Simulation summary

We ran PBE+U on skutterudite Ru4EuP12 and found that its maximum site-projected spin moment is 6.599 μB.
When NbMoV2Se8 (Pmmm) is calculated with WC (remark: doubtful), the maximum site-projected spin moment is 0.780 μB.
We ran PW91 on a 2D sheet of VSe2 (constrained to the TaSe2 lattice) and found that its maximum site-projected spin moment is 1.115 μB.
We ran PBEsol on Cr3ZrN4 (Cmmm, #65) and found that its maximum site-projected spin moment is 2.478 μB.